ωB97X-D3(BJ) predicts that gaseous RuH(PF3) (name: hydrido(trifluorophosphine)ruthenium) has a charge on the Ru atom from Hirshfeld population analysis (HPA) of 0.20 e, a charge on the H atom from Hirshfeld population analysis (HPA) of -0.10 e, a q_Hirshfeld(PF3) of -0.10 e, a Hirshfeld spin density on Ru of 0.98, a Hirshfeld spin density on H of -0.01 and a Hirshfeld spin population on the trifluorophosphine ligand of 0.03.

HISS gives a native C interstitial (C_i) in 4H-carborundum (P6_3mc, no. 186) (total magnetic moment 2 μB for q = 0 and 1 μB for q = -1, metastable configuration at q = -1) (remark: the spin is unsure; such values missed their lab check) a ΔE_rel at q = 0, initial geometry q = -1 of 0.40 eV, a HR factor, q = 0, starting at the q = -1 geometry of 4.6, a 1D effective phonon energy ħΩ, charge 0, 0/-1 CCD of 80 meV, a ΔE_rel at q = -1, initial geometry q = 0 of 0.37 eV, a HR factor, q = -1, starting at the q = 0 geometry of 4.3 and a 1D effective phonon energy ħΩ, charge -1, 0/-1 CCD of 80 meV.